First-principles data

We ran r²SCAN on an In dangling bond (backed by two P and one O) with added H near the interface of Al2O3 on In-terminated InP(001) (0.4 Å into the InP from interface 1, the upper cation-terminated (001) face of InP against Al2O3) (remark: one site in one model; shallow levels aren't counted; a lower structure may be missing) and found that its charge state stable throughout the band gap of InP is 0.00 e.